Calculated properties

Compound  Theory  Shortest Re-Re distance [Å]
hcp Re (31-42) twin boundary  r2SCAN  2.44